Computed values

According to PBEsol, O12Sc6U [R-3, No. 148] has a hole effective mass mh* harmonically averaged over directions of 2.151 m_e, a Hill shear modulus of 68.70 GPa, a Hill Young's modulus EH of 181.1 GPa, an elastic stiffness c11 of 255.6 GPa and an elastic stiffness c12 of 137.1 GPa.

At the r2SCAN level, Pb4SSe3 [C2/m, No. 12] (remark: doubtful) shows a hole effective mass mh* harmonically averaged over directions of 0.141 m_e.

At the r2SCAN+D3(BJ) level, C14H12Cl6Si2 [P-1, No. 2] (+1.5% biaxial strain in (001), no Poisson relaxation) (remark: doubtful) shows a hole effective mass mh* harmonically averaged over directions of 4.766 m_e.

According to r2SCAN, Be2Hg2MgTe5 [R3m, No. 160] (at 2 gigapascals) has a hole effective mass mh* harmonically averaged over directions of 0.314 m_e.

At the rSCAN level, PPbRb [P63mc, No. 186] (in the unit cell of RbPbAs) shows a hole effective mass mh* harmonically averaged over directions of 0.538 m_e.

According to r2SCAN, BaMg2O3 [Immm, No. 71] has a hole effective mass mh* harmonically averaged over directions of 0.944 m_e.

At the PBEsol level, Al4As3In2P3 [P3m1, No. 156] (under biaxial strain of -0.75% in the (0001) plane) shows a hole effective mass mh* harmonically averaged over directions of 0.246 m_e, an E(ε) − E(0) of 1.295 meV per atom and a mean in-plane stress σ∥ (positive = tensile) of -1.176 GPa.

At the GLLB-SC level, a sheet of InCl3 (remark: doubtful) shows a hole effective mass mh* harmonically averaged over directions of 1.639 m_e.

According to r2SCAN, BaGeLi2S3Se [Cm, No. 8] has a hole effective mass mh* harmonically averaged over directions of 0.940 m_e.

At the optB88-vdW level, Nb2Sn3S10 [C2/m] (+1.5% shear strain between [010] and [100]) (remark: doubtful) shows a hole effective mass mh* harmonically averaged over directions of 0.826 m_e.

At the HISS level, C9H6AuClN3PS3 [P-1, No. 2] (remark: doubtful: the result may owe much to the strain of another method's geometry) shows a hole effective mass mh* harmonically averaged over directions of 2.545 m_e.

At the PBEsol level, CdAt2 [I-42d] shows a hole effective mass mh* harmonically averaged over directions of 0.381 m_e, a Hill shear modulus of 5.04 GPa, a Hill Young's modulus EH of 12.83 GPa, an elastic stiffness c11 of 12.95 GPa and an elastic stiffness c12 of 5.82 GPa.

According to r2SCAN+D3(BJ), C6H14N4O4Te2 [P-1] (remark: doubtful) has a hole effective mass mh* harmonically averaged over directions of 1.426 m_e.

At the LDA level, AgHgSI [Pmma] (+1.6% biaxial strain in the (001) plane) shows a hole effective mass mh* harmonically averaged over directions of 1.228 m_e.

Experiment gives CuLaOSe (P4/nmm) a hole mass of 1.6 m_e (film, 1.7e+21 carriers per cm³, Mg-doped, degenerate, Drude analysis with Hall data, free-carrier absorption). At the rev-vdW-DF2 level, CuLaOSe [P4/nmm, No. 129] shows a hole effective mass mh* harmonically averaged over directions of 0.598 m_e.

According to r2SCAN+D3(BJ), C6H16Ga2Cl4N2 [P-1, No. 2] (in the unit cell of C6H16Al2Cl4N2) has a hole effective mass mh* harmonically averaged over directions of 2.474 m_e.

According to vdW-DF2, scheelite-type MoO4Sr has a hole effective mass mh* harmonically averaged over directions of 2.837 m_e.

According to vdW-DF-C09, double perovskite La2LiO6Ta (at 12 gigapascals) (remark: doubtful) has a hole effective mass mh* harmonically averaged over directions of 1.371 m_e.

According to r2SCAN+D3(BJ), C12H12S4 [P21/c, No. 14] (at 2 gigapascals) has a hole effective mass mh* harmonically averaged over directions of 0.703 m_e.

According to LDA, AlIn3N5Sc [Imm2, No. 44] has a hole effective mass mh* harmonically averaged over directions of 0.722 m_e.

According to r2SCAN+D3(BJ), SnH3Br [Cmc21] has a hole effective mass mh* harmonically averaged over directions of 1.231 m_e.

According to PBEsol, BaBe2F8Na2 [R-3m, No. 166] (in the unit cell of Na2SrBe2F8) (remark: doubtful) has a hole effective mass mh* harmonically averaged over directions of 3.532 m_e.

At the LDA level, FMgPSr [P4/nmm, No. 129] (remark: doubtful) shows a hole effective mass mh* harmonically averaged over directions of 0.585 m_e.

At the SCAN level, CsClF2 [R-3m] (remark: doubtful) shows a hole effective mass mh* harmonically averaged over directions of 4.149 m_e.

According to rSCAN, Br4CdNa2 [Cmmm, No. 65] (ε_[001] = -1.5%, uniaxial) (remark: doubtful) has a hole effective mass mh* harmonically averaged over directions of 1.716 m_e.

At the revTPSS level, a sheet of MoS3SeW (uniaxial strain of +2% in the sheet plane, transverse to the shortest primitive vector, no Poisson relaxation) shows a hole effective mass mh* harmonically averaged over directions of 2.630 m_e.

According to PBEsol, O11SrTa4 [P6322, No. 182] ([1-100] axis strained by +2%, remaining dimensions unchanged) (remark: doubtful) has a hole effective mass mh* harmonically averaged over directions of 1.367 m_e.

As measured, unstrained OZn (wurtzite, P63mc) has a hole mass of 0.59 m_e. At the LDA level, OZn [P3m1, No. 156] (ε_[11-20] = +1.2%, uniaxial) shows a hole effective mass mh* harmonically averaged over directions of 0.475 m_e.

At the MVS level, O4Os [I-42m, No. 121] (at 4 gigapascals) shows a hole effective mass mh* harmonically averaged over directions of 3.733 m_e.

At the HSE06+D3 level, C3H9ClSi [P21/m] (remark: doubtful) shows a hole effective mass mh* harmonically averaged over directions of 2.155 m_e.

At the PBEsol level, CdMg2S4Zn [Cm, No. 8] shows a hole effective mass mh* harmonically averaged over directions of 0.458 m_e.

At the SCAN+rVV10 level, O8Si3Te [C2, No. 5] (in the unit cell of TeSe3O8) (remark: doubtful) shows a hole effective mass mh* harmonically averaged over directions of 1.758 m_e.